Simulation summary

Task: estimate the r2SCAN+rVV10 shifted to the HSE06 gap result for Cs2PoO3 [P321].
Answer: refractive index at 589 nm (E ⊥ c) 1.89 and refractive index nc at 589 nm 1.80